Calculated properties

Sn3Ge6Si5 (R3m, rhombohedral) / r2SCAN / formation enthalpy: 0.10 eV per atom